Calculated properties

Pt2TeSe (space group P42212) / DFT-HSE06 / formation energy from the elements: -0.41 eV per atom
TlInGaI3 (space group P21/m) / DD-r²SCANH with spin-orbit coupling / energy by which the lowest direct gap exceeds the band gap with the DD-r2SCANH functional: 0.18 eV
monoclinic Li2MgNb4O8 (space group P2/m), temperature: 300, grain: 20 / DFT-r2SCAN / κL,c(300 K) from DFT (r2SCAN) + phonon BTE: 5.50 W/(m K)
CdInSbTe (space group R3m) / r²SCAN+rVV10 / mass per unit volume: 5.70 g/cm³ / E_compound − E_competing phases: 17 meV atom⁻¹ / cohesive energy (E_coh): 2.66 eV per atom
triclinic Ca6Pd3RhO12 (space group P-1) / Meep, on r²SCAN with the gap of HSE06 / polarization extinction ratio (PER) of the wire grid at 193 nm: 37.5 dB / WGP transmittance at 193 nm: 25 %
hexagonal Pt2InAs (space group P-6m2) / r²SCAN+rVV10 / shear modulus μ: 32 GPa / Young's modulus (Y): 91 GPa
monoclinic LiZnBS3 (space group Cc) / DFT-r2SCAN / magnetization M: 0.00 μB per atom
rhombohedral BaSr3Zn4Sn19 (space group R3m) / Boltzmann equation in r²SCAN+rVV10 / off-diagonal share of the phonon thermal conductivity at 300 K (r2SCAN including dispersion interactions): 53 % / κL anisotropy (max/min) at 300 K from the r²SCAN phonon BTE: 1.04 / lattice thermal conductivity along the least conductive direction at 300 K (BTE, r2SCAN): 0.30 W/(m K) / average frequency-normalised phonon broadening at 300 K from r2SCAN including dispersion interactions: 5.4 % / average lattice thermal conductivity at 300 K from the Boltzmann transport equation with r2SCAN: 0.30 W/(m K)
rhombohedral LaAgO2 (space group R-3m) / DFT-r2SCAN / mass per unit volume: 5.95 g/cm³ / cohesive energy (E_coh): 5.49 eV per atom
Sc3S4 (space group Cmmm) / DFT-PBEsol / electrical resistivity due to phonon scattering at 300 K along the least resistive direction: 20.72 micro-ohm cm / ρ_max/ρ_min over crystal directions: 1.06 / ρph(77 K) from Ziman's resistivity formula: 1.94 micro-ohm cm / relative temperature coefficient of the electron-phonon resistivity, d(ln ρ)/dT, at 300 K: 0.398 % per K / Drude transport lifetime τtr at T = 300 K: 15.8 fs / DFT-PBEsol intraband plasma frequency: 3.82 eV
rhombohedral Tl3Au5S4 (space group R-3m) / DFT-r2SCAN / V/N: 27.1 Å^3/atom
Ca4Ta6O19 (space group I23), (301) surface / DFT-r2SCAN / surface energy γ: 1.05 J m-2
monoclinic Cs2CdGeTe4 (space group C2) / DD-r²SCANH with spin-orbit coupling / theoretical bandgap energy: 2.15 eV
tetragonal WO3 (space group I-42d) / r²SCAN+U / E_compound − E_competing phases: 25 meV atom⁻¹
monoclinic Sm3O3(PO4) (space group C2/m) / DFT-r2SCAN / shear modulus μ: 48 GPa / Young's modulus (Y): 126 GPa
(103) orthorhombic SiTeS surface (space group I2_12_12_1) / r²SCAN+rVV10 (remark: may be polar) / surface energy γ: 0.63 J m-2
hexagonal ScNbSe2 (space group P-6m2) / DFT-r2SCAN / mass per unit volume: 6.52 g/cm³ / E_compound − E_competing phases: 229 meV atom⁻¹ / cohesive energy (E_coh): 5.11 eV per atom / electronic DOS g(EF): 0.23 per eV per atom
tetragonal ordered Mg0.25Hg0.5Zn0.25Te (space group I-42m) / DFT-HSE06 / theoretical direct band gap: 1.21 eV
rhombohedral Si2Te3 (space group R3) / DFT-HSE06 / formation energy from the elements: -0.14 eV per atom [expt.: Si2Te3 (P-31c): formation enthalpy = -18.6 kcal/mol (298 K)]
tetragonal Ti2MoZn (space group P4/mmm), spin-orbit: if heavy / r²SCAN with the coupling to phonons / electronic heat capacity coefficient calculated with r2SCAN, after any correction for spin-orbit interaction: 14.25 mJ/(mol K²)
rhombohedral Mg2Mn3Mo5N10 (space group R3m), temperature: 300 / DFT-r2SCAN / proportion of heat-carrying phonon scattering due to four-phonon interactions in an r2SCAN BTE calculation at 300 K: 18.3 % / MFP below which phonons contribute 50% of κ_lat at 300 K (r²SCAN, BTE): 27.4 nm / increase in κL from natural abundance to isotopically pure at 300 K in r2SCAN: 14.1 %
cubic perovskite BaSiO3 / r²SCAN0 / theoretical bandgap energy: 4.70 eV
rhombohedral YV(BO3)2 (space group R-3), temperature: 300 / DFT-r2SCAN (remark: without scattering by spins) / κL along the highest-κ direction at 300 K (r2SCAN, BTE): 9.39 W/(m K) / r2SCAN-BTE orientationally averaged lattice thermal conductivity at 300 K in the isotopically pure limit: 9.08 W/(m K) / r2SCAN phonon thermal conductivity in the a direction at 300 K from Boltzmann transport theory: 9.39 W/(m K) / lattice thermal cond. κ_latt ∥ b (T = 300 K, r2SCAN, Boltzmann eq.): 9.39 W/(m K) / κL,c(300 K) from DFT (r2SCAN) + phonon BTE: 8.18 W/(m K)
orthorhombic Ti4SiN2 (space group Cmcm) / r²SCAN with the coupling to phonons / electronic heat capacity coefficient calculated with r2SCAN, after any correction for spin-orbit interaction: 11.55 mJ/(mol K²)